Calculated properties

With rev-vdW-DF2, we obtain for an ordered monolayer of C6H6O (R-OH → RO* + ½ H2, R = phenyl) on bare Ni(111) (3.21 molecules per nm², 1 per cell) (remark: this kind of calculation missed its lab check) an adlayer thickness from the outermost atom of the uncoated surface to that of the adsorbates, disregarding hydrogen of 3.6 Å. With rev-vdW-DF2, we obtain for an ordered monolayer of the amine C8H19N (R-NH2 → RNH2*, R = octyl) on pristine RuO2(110) (molecules packed at 3.4 per nm², 2 to a cell) (remark: this kind of calculation missed its lab check; r2SCAN+rVV10's magnetism here may be an artefact; without spin, though the layer may be magnetic) an adlayer thickness from the outermost atom of the uncoated surface to that of the adsorbates, disregarding hydrogen of 6.8 Å. With rev-vdW-DF2, we obtain for an ordered monolayer of the phosphonic acid C6H7O3P (R-PO(OH)2 → RPO3H* + H*, R = phenyl, H* on a surface anion) on pristine GaN(10-10) (molecules packed at 2.43 per nm², 2 to a cell) (remark: this kind of calculation missed its lab check; protons moved, so the layer isn't quite the equation's product) an adlayer thickness from the outermost atom of the uncoated surface to that of the adsorbates, disregarding hydrogen of 6.5 Å. Calculations on an ordered monolayer of the phosphonic acid C18H39O3P (R-PO(OH)2 → RPO3* + H2, R = octadecyl) on adsorbate-free Ta(110) surface (molecules packed at 5.21 per nm², 2 to a cell) with rev-vdW-DF2 (remark: this kind of calculation missed its lab check) yield an adlayer thickness from the outermost atom of the uncoated surface to that of the adsorbates, disregarding hydrogen of 23.6 Å.